Simulation summary

clean iridium (111) surface, ordered monolayer of the amine C8H19N (R-NH2 → RNH2*, R = octyl), 5.24 molecules per square nanometre, with 1 in the computational cell by rev-vdW-DF2 (remark: this kind of calculation missed its lab check; such tilts were far too large) → cant angle of the chains from the surface normal 14 degrees
adsorbate-free AlN(10-10), ordered monolayer of the sulfonic acid C6H6O3S (R-SO3H → RSO3* + H*, R = phenyl, H* on a surface anion), 3.24 molecules per square nanometre, with 1 in the computational cell by rev-vdW-DF2 (remark: this kind of calculation missed its lab check; such tilts were far too large) → cant angle of the chains from the surface normal 50 degrees